Simulation summary

rev-vdW-DF2 run on Sn2Ge2Si3 in P1, #1, Sb substituting for Si (Sb_Si) (site 5 of 6), 1-in-12 replacement (remark: doubtful: it includes the strain energy of another functional's geometry) finished: substitution energy = 0.56 eV
SevenNet-l3i5 (machine-learned potential) run on CoPd5 intermetallic in R32, #155, Mn substituting for Co (Mn_Co), 1-in-4 replacement finished: substitution energy = -1.13 eV
r²SCAN run on K2ScTlCl6 in R3, Sr substituting for K (site 1 of 2), 1 in 8 finished: substitution energy = -0.24 eV
HSE run on SnGe6Si in Cm, #8, In substituting for Ge (In_Ge) (site 4 of 12), 1-in-36 replacement finished: substitution energy = 0.60 eV
GGA-PBEsol run on ScGe2TaO8 in I-4, #82, Mo substituting for Ta (Mo_Ta), 1-in-4 replacement finished: substitution energy = 4.24 eV
WC run on yttrium hexaboride in Pm-3m, #221, W substituting for Y (W_Y), 1-in-4 replacement (remark: doubtful: it includes the strain energy of another functional's geometry) finished: substitution energy = 5.70 eV
r2SCAN+SOC run on tetragonal Pt3Al in P4/mbm, #127, As substituting for Al (As_Al), 1-in-8 replacement (remark: doubtful: it includes the strain energy of another functional's geometry) finished: substitution energy = 2.61 eV
PET-OMAD-S (machine-learned potential) run on Cu3AsTe4 in I-42m, #121, Bi substituting for As (Bi_As), 1-in-4 replacement finished: substitution energy = -0.17 eV